DFT results

Within HISS, BC8 Ge is found to have a calculated bandgap of 0.00 eV. Within PET-OMAD-S (machine-learned potential), orthorhombic Ta₄Au (Fmmm) (-3% equibiaxial strain in (010), other strain components zero) is found to have an E_strained − E_unstrained of 43.93 meV per atom and a half-trace of the in-plane stress tensor (compression negative) of -14.53 GPa. tetragonal Sc₃Pd₂Au (P4/mmm) (lattice parameters set to Sc₃Pd₂Ni values) was studied in PBEsol+DMFT, where its largest screened d-shell local moment in the paramagnetic phase equals 0.020 μB, its largest equal-time local magnetic moment of any d shell equals 0.745 μB and its effective mass enhancement equals 1.004. MgSn2 (R-3m) was studied in r2SCAN+rVV10, where its average volume per atom equals 27.2 Å^3/atom.